Computed values

DFT-LDA gives the Co-Al-Cu compound Co2AlCu (P-6m2) (in the Co2NiCu lattice) a D(E) averaged from about 0.2 eV below to about 0.2 eV above E_F of 1.187 states/eV per atom, an average v_F of 2.390 10⁵ m/s, a spin polarization near the Fermi level of -32.61 % and a largest atomic spin magnetic moment of 0.381 μ_B. DFT (PBE) gives SeTeW (P-6m2) (remark: doubtful: it includes the strain energy of another functional's geometry) an E_form of -0.20 eV/atom. HSE06@PBE predicts that LaBiAl2O6 (lanthanum bismuth aluminum oxide) (P4/mmm) has a computed direct gap E_g,dir of 4.689 eV. DFT (PBE) gives Au4In7Sn (P-43m) an a of 6.668 Å, a mass per unit volume of 9.578 g cm⁻³ and a mean nearest-neighbor separation of 2.886 Å. PBEsol+D3(BJ) gives Ba2ZnBi2 (Ibam) (+1.5% biaxial strain in the (010) plane) an energy relative to the unstrained structure of 4.425 meV per atom and an average in-plane stress (tensile positive) of 1.287 GPa. DFT-LDA predicts that anti-CdCl2-type Cs2O (R-3m) (-1.2% (0001) biaxial strain) has an energy relative to the unstrained structure of 1.149 meV per atom and an average in-plane stress (tensile positive) of -0.512 GPa. SevenNet-l3i5 (machine-learned potential) gives As2Nb3Sb2Ta (Pmm2) a cell volume per atom of 19.8 A^3/atom. DFT (PBE) gives Ba2BiNbO6 (P4/mmm) a cell volume per atom of 16.3 A^3/atom.